Simulation summary

| Crystal | Symmetry | Case | Theory | Remark | Defect formation energy [eV] |
|---|---|---|---|---|---|
| antifluorite Mg2Ge | No. 225 | neutral Mg vacancy defect, 24-atom cell, Mg-rich | PBEsol | doubtful | 1.70 |
| B2TaNbO8 | No. 119 | neutral Ta-on-B antisite (site 2 of 2), 48-atom cell, from the pure elements | SevenNet-0 (machine-learned potential) | - | 3.06 |
| SnGa4Se7 | Pc | neutral Se vacancy (site 6 of 7), 24-atom cell, from the pure elements | WC | doubtful: it includes the strain energy of another functional's geometry | 2.07 |
| TiSiO4 | F-43m | neutral O vacancy, 24-atom cell, from the pure elements | PBEsol | doubtful | 5.80 |